First-principles data

We ran r2SCAN on HSE06 geometries on the complex formed by gallium on the zirconium site and niobium on the zirconium site in monoclinic ZrO₂ (P2₁/c) (charge -1, spin 1/2, about C1 symmetry, nucleus: Zr with 7 O at 2.06 to 2.27 Å, 3.43 Å from the atom with the most spin) (remark: not checked against measurements) and found that its ⁹¹Zr quadrupole coupling constant C_Q is -23.0 MHz.
We ran PBEsol on HSE06 geometries on the complex formed by arsenic on the silicon site and zirconium on the silicon site in alpha-quartz SiO₂ (P3₂21) (charge 0, spin 1/2, about C1 symmetry, nucleus: Zr with 5 O at 1.92 to 2.84 Å, part of the defect, 3.25 Å from the atom with the most spin) (remark: this charge is never the stable one) and found that its ⁹¹Zr quadrupole coupling constant C_Q is 42.4 MHz and its spin density integrated over the atom's Voronoi cell is 0.001 electrons.
We ran HSE06 on the complex formed by scandium on the hafnium site and strontium on the hafnium site in HfZrO₄ (Pc) (polar orthorhombic phase, Hf and Zr in alternate (001) planes, charge 0, spin 1/2, about C1 symmetry, nucleus: Zr with 7 O at 2.02 to 2.32 Å, 2.12 Å from the atom with the most spin) (remark: a lower, rearranged state exists) and found that its ⁹¹Zr quadrupole coupling constant C_Q is -23.3 MHz, its η is 0.15, its spin density integrated over the atom's Voronoi cell is -0.013 electrons, its l = 0 projected spin population in the atom's PAW sphere is -0.003 electrons and its N_d↑ − N_d↓ in the atom's PAW sphere is -0.010 electrons.
We ran DD-PBE0 on HSE06 geometries on the complex formed by sulfur on the nitrogen site and zirconium on the aluminum site in 2H-AlN (charge +1, spin 1/2, about Cs symmetry, nucleus: Zr with 4 N at 2.04 to 2.42 Å and 1 S at 2.44 Å, part of the defect and with the most spin) (remark: not checked against measurements) and found that its ⁹¹Zr quadrupole coupling constant C_Q is -24.2 MHz.
We ran PBEsol on HSE06 geometries on a vacancy of Si in ZrSiO4 (I41/amd) (charge 0, spin 1, about C1 symmetry, nucleus: Zr with 8 O at 2.03 to 2.46 Å, 3.39 Å from the atom with the most spin) (remark: a lower, rearranged state exists; the state is in doubt) and found that its ⁹¹Zr quadrupole coupling constant C_Q is -42.9 MHz and its spin density integrated over the atom's Voronoi cell is 0.011 electrons.